{"formula": "C3H8NNaO6S", "sg": "P2_1/c, No. 14", "xc": "hybrid DFT (HSE06)", "calculated smallest direct gap [eV]": 7.06, "calculated band gap with SOC [eV]": 7.01}
{"formula": "PuLi2Rb3Br9", "sg": "P-3m1, No. 164", "xc": "hybrid DFT (HSE06)", "calculated smallest direct gap [eV]": 1.40}